At the LAK on r2SCAN geometries level, an O atom (bonded to 1 Ga and 3 Zn at 1.92 to 2.06 Å) in InGaZnO4 (amorphous) (pristine, quenched model 6) (remark: such values missed their lab check; a learned potential made the glass) shows a nuclear quadrupole coupling constant C_Q of ¹⁷O of -0.98 MHz.